Formula & Space group & Method & 11 component of the elastic stiffness tensor in Voigt notation [GPa] & 12 component of the elastic stiffness tensor in Voigt notation [GPa] & 13 component of the elastic stiffness tensor in Voigt notation [GPa] & 33 component of the elastic stiffness tensor in Voigt notation [GPa] & 44 component of the elastic stiffness tensor in Voigt notation [GPa] & 66 component of the elastic stiffness tensor in Voigt notation [GPa] \\
\hline
Nb5Cr4Al & P4/mmm & r²SCAN & 302 & 116 & 135 & 241 & 37.5 & 51.7 \\